Calculated properties

Ti2Pt3S5Se5 (Cm) was studied in r2SCAN, where its computed smallest valence-to-conduction band gap at the same k-point equals 0.391 eV.

Within LDA, a (001)-oriented surface of SrMgAu (Pnma) (13.4 Å film) (remark: doubtful) is found to have an electronic density of states near the Fermi level (within about 0.2 eV) of 0.591 states/eV per atom.

Within HISS, a thin (110)-oriented layer of Y3Au2Zn (about 13 Å thick) is found to have a computed VBM–CBM gap of 0.00 eV.

Within revM11, a neutral hydrogen vacancy defect (2-fold site) in Rb2CrH5 (P4/mmm) (32-atom cell) (remark: not the ground state) is found to have a computed widest band gap in the vicinity of the Fermi level of 5.632 eV, a computed ε(lowest unoccupied) − ε(highest occupied) of 5.632 eV, a cell spin magnetic moment of 13 μ_B and a maximum site-projected spin moment of 3.378 μ_B.